Formula & Symmetry & Method & Remark & Energy of mixing from Ag and Co in the Fm-3m structure [meV/atom] \\
\hline
Co-Ag compound Co$_{3}$Ag & Pm-3m & LDA & doubtful: it includes the strain energy of another functional's geometry & 359.8 \\